When a Mg-on-Si antisite defect in orthorhombic magnesium silicon diphosphide (Pna21) is calculated with HSE06 (remark: further charges may be stable), the trap level Et − Ev (-/2-) is 0.86 eV and the trap depth Ec − Et (-/2-) is 1.69 eV. We ran r2SCAN+rVV10 with HSE06 band edges on a Se-on-Zn antisite defect in tetragonal Zn2TeSe (I-42d) and found that its trap level Et − Ev (2+/+) is 0.10 eV, its trap depth Ec − Et (2+/+) is 2.18 eV, its trap level Et − Ev (+/0) is 0.29 eV, its trap depth Ec − Et (+/0) is 1.99 eV, its trap level Et − Ev (0/-) is 1.48 eV and its trap depth Ec − Et (0/-) is 0.81 eV. We ran HSE06 on Mg at the In position in monoclinic InSb2S4Cl (C2/m) and found that its trap level Et − Ev (0/-) is 0.01 eV and its trap depth Ec − Et (0/-) is 2.19 eV. We ran HSE06 on Al at the Mg position in monoclinic Cu2MgSiTe3S (Cm) and found that its trap level Et − Ev (+/0) is 1.45 eV and its trap depth Ec − Et (+/0) is 0.27 eV. When C on N's site next to a vacancy of N in β-Si3N4 (P63/m) is calculated with PBE0, the trap level Et − Ev (2+/0) is 1.49 eV, the trap level Et − Ev (0/-) is 3.91 eV, the trap level Et − Ev (-/2-) is 4.14 eV and the trap level Et − Ev (2-/3-) is 6.01 eV. When a Br-site vacancy in monoclinic K2(OH)Br (P21/m) is calculated with r2SCAN with HSE06 band edges, the trap level Et − Ev (+/0) is 3.95 eV and the trap depth Ec − Et (+/0) is 1.22 eV. We ran r2SCAN with HSE06 band edges on interstitial Mg in MgS (R3m) (remark: further charges may be stable) and found that its trap level Et − Ev (2+/+) is 3.68 eV, its trap depth Ec − Et (2+/+) is 0.85 eV, its trap level Et − Ev (+/0) is 4.08 eV and its trap depth Ec − Et (+/0) is 0.45 eV. We ran HSE06 on Sr at the Ag position in orthorhombic AgCu2PS4 (Pmn21) and found that its trap level Et − Ev (+/0) is 2.12 eV, its trap depth Ec − Et (+/0) is 0.31 eV, its trap level Et − Ev (0/-) is 2.20 eV and its trap depth Ec − Et (0/-) is 0.22 eV. We ran DD-RSH-CAM on interstitial Ga in monoclinic digallium trisulfide and found that its trap level Et − Ev (3+/+) is 1.85 eV, its trap depth Ec − Et (3+/+) is 1.67 eV, its trap level Et − Ev (+/0) is 2.79 eV, its trap depth Ec − Et (+/0) is 0.73 eV, its trap level Et − Ev (0/-) is 2.79 eV and its trap depth Ec − Et (0/-) is 0.73 eV. We ran HSE06 on C on P's site in NaP (P212121) (site 4a at 0.11 0.56 0.53) and found that its trap level Et − Ev (+/0) is 0.47 eV, its trap depth Ec − Et (+/0) is 1.08 eV, its trap level Et − Ev (0/-) is 0.89 eV and its trap depth Ec − Et (0/-) is 0.66 eV. We ran r2SCAN with HSE06 band edges on O vacancy in Mg2SiO4 (Fd-3m) and found that its trap level Et − Ev (+/0) is 3.57 eV, its trap depth Ec − Et (+/0) is 3.41 eV, its trap level Et − Ev (0/-) is 6.82 eV and its trap depth Ec − Et (0/-) is 0.16 eV. When Co on In's site in bixbyite In2O3 (Ia-3) (site 8a at 0 0 0) is calculated with r2SCAN with HSE06 band edges (remark: further charges may be stable), the trap level Et − Ev (2+/+) is 0.40 eV, the trap depth Ec − Et (2+/+) is 2.20 eV, the trap level Et − Ev (+/0) is 1.48 eV and the trap depth Ec − Et (+/0) is 1.11 eV. When C at the P position in monoclinic Cd2Sn2SbP3 (C2) (site 2b at 0 0.77 0.5) is calculated with r2SCAN+rVV10 with HSE06 band edges, the trap level Et − Ev (0/-) is 0.03 eV and the trap depth Ec − Et (0/-) is 0.78 eV. When a pair made of an O-site vacancy and an O-site vacancy in monoclinic hafnium dioxide is calculated with HSE06 (remark: at or just beyond a band edge in HSE06), the trap level Et − Ev (3-/4-) is 5.92 eV and the trap depth Ec − Et (3-/4-) is -0.24 eV. When N at the O position in tetragonal Hf3GeO8 (I-42m) (site 8i at 0.21 0.21 0.41) is calculated with HSE06, the trap level Et − Ev (3+/2+) is 1.37 eV and the trap depth Ec − Et (3+/2+) is 5.01 eV. When N on S's site in Bi4Se3S3 (Pmc21) (site 2a at 0 0.31 0.87) is calculated with r2SCAN+rVV10 with HSE06 band edges (remark: further charges may be stable), the trap level Et − Ev (3+/-) is 0.63 eV and the trap depth Ec − Et (3+/-) is 1.05 eV.